formula, space group, method, electron effective mass [m0]
RbC10, Im-3, r2SCAN, 2.00
Zn3Ni2Mn4O12, C2/c, r2SCAN+U, 0.59
Rb2MnHf2Se6, C2/m, r2SCAN+rVV10, 0.84
Ba2ZrO4, Pbam, r2SCAN, 0.67